Computed values

Al3Ti on an a-Al2O3 substrate
functional: r2SCAN meta-GGA
remark: a learned potential made the glass; this method failed a lab check: effective work function on HfO₂
effective work function (EWF): 3.787 eV

crystalline Zr3YC4 on an a-HfO2 substrate, interfacial oxygen 2 nm⁻²
functional: r2SCAN meta-GGA
remark: a learned potential made the glass; this method failed its lab check
effective work function (EWF): 3.492 eV

crystalline TaN on amorphous Al2O3 with 2 O/nm² between them
functional: r2SCAN meta-GGA
remark: a learned potential made the glass; this method failed its lab check
effective work function (EWF): 5.504 eV

crystalline W3Pt on an a-Al2O3 substrate, interfacial oxygen 4.5 nm⁻²
functional: r2SCAN meta-GGA
remark: a learned potential made the glass; this method failed its lab check
effective work function (EWF): 4.680 eV